First-principles data

1. amorphous InGaZnO4 (cooled at 270 K/ps), O atom (bonded to 3 In and 1 Zn; 3.18 Å from the defect) at an O vacancy holding one H (charge +1; as H on metal; the missing O was bonded to 1 In, 1 Ga and 2 Zn; nearest metals Ga at 1.9 Å, Zn at 2.0 Å, In at 2.1 Å, Zn at 2.6 Å and Ga at 3.5 Å): HSE06 on r2SCAN geometries (remark: such values missed their lab check; a learned potential made the glass) oxygen-17 quadrupolar coupling C_Q 2.76 MHz
2. amorphous multicomponent oxide with In, Ga and Zn cations in a mole ratio of 1:3:2, O atom (bonded to 3 In and 1 Zn at 1.94 to 2.25 Å), non-defective cell, melt-quench realization 3: r2SCAN with semicore states (remark: such values missed their lab check; a learned potential made the glass) oxygen-17 quadrupolar coupling C_Q 1.83 MHz
3. amorphous multicomponent oxide with In, Ga and Zn cations in a mole ratio of 4:2:3, O atom (bonded to 3 In and 1 Zn at 1.95 to 2.25 Å), non-defective cell, melt-quench realization 5: r2SCAN with semicore states (remark: such values missed their lab check; a learned potential made the glass; the sign means little, as η is near 1) oxygen-17 quadrupolar coupling C_Q -1.44 MHz